1. hexagonal VIrGa (P-62m, #189), (10-10) face, 12.4 Å thick layer: DFT-PBEsol WF 4.7 eV
2. Ti3GaC (Cmmm), neutral Ti-on-Ga antisite, 30-atom cell, from the pure elements: DFT-r2SCAN ΔEf 1.3 eV
3. tetragonal CdZnO2 (P-4m2, #115): DFT-HSE06 calculated widest band gap in the vicinity of the Fermi level 1.441 eV, calculated energy gap between occupied and unoccupied states 1.441 eV
4. cubic MgNi2Al (Fm-3m, #225), (110) face, 6.2 Å thick layer: mBEEF (remark: doubtful: it includes the strain energy of another functional's geometry) surface energy γ 1.6 J/m^2
5. trigonal Fe3Co2Ni (P3m1, #156): DFT-PBEsol (remark: not the ground state; doubtful) K0 168 GPa
6. monoclinic Y2CoIr2Rh (C2/m, #12): DFT-PBEsol formation energy per atom -0.7 eV atom⁻¹
7. monoclinic HfZrH4S4 (C2/m, #12): r2SCAN+D3(BJ) density ρ 3.482 g/cm3, average nearest-neighbor distance 1.822 Å, cell length a 17.67 Å, lattice constant b 3.650 Å, c-axis lattice parameter 6.316 Å, angle between the a and c axes of the conventional cell 109.8 degrees
8. tetragonal Nb3Si2 (P4/mbm, #127), point defect Cd_{Nb} (4-fold site), site fraction 1/18: DFT (LDA) average DOS within approximately ±0.4 eV of the Fermi level 0.507 states/eV per atom